Mg$_3$O$_8$V$_2$Zn (space group R$\bar{3}$m) / PBEsol+SOC / largest atomic spin magnetic moment: 0.967 μB / highest atom-resolved orbital moment m$_L$ in absolute value: 0.023 μB